Simulation summary

According to PET-OMat-S (machine-learned potential), YGa$_2$N$_3$ (C2/c) has an E$_{form}$ of -0.6 eV atom⁻¹. At the PBE level, Pr$_3$Co$_3$Ga (Cmcm) shows an E$_{form}$ of -0.2 eV atom⁻¹. At the r2SCAN level, Ba$_3$ZnP$_2$S (P4/mmm) (remark: doubtful: it includes the strain energy of another functional's geometry) shows an E$_{form}$ of -1.4 eV atom⁻¹. According to LDA, LiLaTi2O6 (P4/mmm) (remark: doubtful: it includes the strain energy of another functional's geometry) has an E$_{form}$ of -3.3 eV atom⁻¹. According to PBEsol, TiPd$_2$Cd (P4/mmm) has an E$_{form}$ of -0.5 eV atom⁻¹. According to PBE, Zn$_2$PI (P$\bar{6}$m2) (remark: doubtful: it includes the strain energy of another functional's geometry) has an E$_{form}$ of -0.1 eV atom⁻¹. At the PBE+D3(BJ) level, Ti$_2$Se$_3$Te (P$\bar{3}$m1) shows an E$_{form}$ of -1.0 eV atom⁻¹. According to rSCAN, PbSnO$_3$ (C2/m) (remark: doubtful: it includes the strain energy of another functional's geometry) has an E$_{form}$ of -1.6 eV atom⁻¹. According to PBE+D3(BJ), InVTe4 (P-6m2) (remark: doubtful) has an E$_{form}$ of -0.1 eV atom⁻¹. At the PBEsol level, HfZr$_2$GeS$_8$ (Pmm2) shows an E$_{form}$ of -1.0 eV atom⁻¹. According to PBE, CrNbS$_4$ (Cmmm) (remark: doubtful: it includes the strain energy of another functional's geometry) has an E$_{form}$ of -0.8 eV atom⁻¹. According to LDA, RuFe3Si4 (R3) has an E$_{form}$ of -0.7 eV atom⁻¹. At the PBEsol+D3(BJ) level, BiSbSe$_2$Te (R3m) shows an E$_{form}$ of -0.2 eV atom⁻¹. At the MACE-MPA-0 (machine-learned potential) level, AlB$_2$N$_2$P (P3m1) shows an E$_{form}$ of -0.6 eV atom⁻¹. According to PBE, 15R-ZnS (R3m) has an E$_{form}$ of -0.9 eV atom⁻¹. As measured, ZnS (zincblende, F-43m) has a formation enthalpy of -206 kJ/mol (298.15 K). At the PBEsol level, tetragonal strontium ruthenium tin oxide Sr2RuSnO6 (I4/m) shows an E$_{form}$ of -2.1 eV atom⁻¹.